Simulation summary

DFT (r2SCAN) predicts that an O atom (bonded to 1 In, 1 Ga and 1 Zn; 3.56 Å from the defect) at an O vacancy (charge +2; the missing O was bonded to 1 In, 1 Ga and 1 Zn; nearest metals Zn at 2.0 Å, In at 2.3 Å, Ga at 2.5 Å, Zn at 3.1 Å and In at 3.3 Å) in a-InGaZnO₄ (cooling rate 270 K/ps) (remark: not checked against measurements; a learned potential made the glass; without the cell's charged background, about 0.2 eV higher per unit of positive charge; with the core hole its sign may differ) has an initial-state O 1s binding-energy shift (relative to its element's mean in the defect-free film) of -0.29 eV and an initial-state O 1s binding-energy shift (relative to the same atom without the defect) of -0.03 eV. DFT (r2SCAN) predicts that an O atom (bonded to 3 In and 1 Zn; to 3 In without the defect; 3.58 Å from the defect) at an O vacancy holding two H (charge 0; as two H on metals; the missing O was bonded to 3 In and 1 Zn; nearest metals In at 2.0 Å, In at 2.5 Å, Zn at 2.5 Å, In at 2.7 Å and In at 2.8 Å) in amorphous oxide with a metal composition of In:Ga:Zn = 5:1:3 (remark: not checked against measurements; a learned potential made the glass; includes a lasting rearrangement of the glass; with the core hole its sign may differ) has an initial-state O 1s binding-energy shift (relative to its element's mean in the defect-free film) of 0.00 eV and an initial-state O 1s binding-energy shift (relative to the same atom without the defect) of 0.26 eV.